Computed values

compound, symmetry, functional, lowest optical phonon at the zone centre (negative if imaginary) [cm⁻¹]
LaPtBiO6, "P312, #149", GGA-PBEsol, 91.32